First-principles data

4H-SiC (P63mc), defect pair of a C interstitial and a C interstitial (C_{i}–C_{i}), 4H, q = +2, Cs symmetry by HSE06 at r²SCAN's lattice → bond length C-C (the shortest at the defect) 1.280 Å
m-ZrO2, defect pair of a C dopant on an O site and a C dopant on an O site (CO–CO), charge state 0, on 4-fold and 3-fold coordinated O sites, C1 symmetry by RPBE at r²SCAN's lattice → bond length C-C (at the defect) 1.380 Å
amorphous InGaZnO4 surface at a coverage of 6.9 OH per nm², C atom (bonded to 2 C and N) of intact adsorbed aniline, 0.86 nm⁻² coverage by r²SCAN+rVV10 (remark: one small patch, and a learned potential made the glass; the surface is metastable, as it has a lower form) → bond length C-C 1.39 Å, bond length C-N 1.42 Å, height above the adsorbate-free surface's top heavy atom 0.9 Å